Calculated properties

Formula  Space group  Case  Theory  Ionization potential [eV]
Sr2Cu2ZnO2S2(001) slab  I4/mmm  terminated by half a plane of Cu over S, from the bulk band edges  r2SCAN  4.2